Calculated properties

monoclinic C$_6$O$_2$F$_4$ (P2$_1$/c) (gap: G0W0) was studied in the Bethe-Salpeter equation (on r²SCAN's bands, from G0W0's gap), where its calculated excitation energy of the lowest bright exciton (using the G0W0 quasiparticle gap) equals 3.50 eV.